compound & system & method & mean bond length from Ce to F [Å] & mean bond length from Ce to water [Å] & number of hydrogen bonds donated to the outer waters & number of hydrogen bonds accepted from the outer waters \\
\hline
aqueous [CeF3(H2O)4] & pentagonal bipyramidal, doublet & B3LYP-D4/C-PCM with 12 explicit outer waters & 2.307 & 2.654 & 7 & 9 \\